Sb3AsTe3 (#166) by r²SCAN+rVV10 → Sb 5s PDOS at E_F (states/eV/Sb atom) 0.002, Sb 5p PDOS at E_F (states/eV/Sb atom) 0.065, As 4s PDOS at E_F (states/eV/As atom) 0.011, As 4p PDOS at E_F (states/eV/As atom) 0.014, Te 5s PDOS at E_F (states/eV/Te atom) 0.006, Te 5p PDOS at E_F (states/eV/Te atom) 0.017
Sc5Pt9Si7 (P-6) by r2SCAN meta-GGA → incompressibility 177 GPa